[r2SCAN+U+rVV10] KTi2Cl7 (P21/m): electron effective mass along [001] = 4.7 m₀
[r2SCAN+U] Mg2WMoO6 (P21/c): m_e* along b = 1.2 m₀, electron m* at 14° relative to [101̄] = 1.4 m₀, electron m* at 22° relative to [101] = 3.4 m₀
[DFT (r2SCAN)] NdGdS₃ (Cmcm, No. 63): electron effective mass along a = 0.39 m₀, electron effective mass along [001] = 0.64 m₀, m_e* along b = 0.67 m₀
[r2SCAN+U+rVV10] HgTi₂I₆ (C2/m, No. 12): m_e* along b = 3.4 m₀, electron m* at 12° relative to [101] = 4.3 m₀, electron effective mass along [101̄] = 9.0 m₀